ε-TiO was studied in DFT (PBE) (remark: doubtful), where its electronic DOS in a window of about ±0.2 eV centered on the Fermi energy equals 0.147 states/eV per atom.
The (10-10) surface of CoNi2Al3 [P-3m1] (7.0 Å film) was studied in DFT (PBEsol), where its workfunction equals 4.5 eV.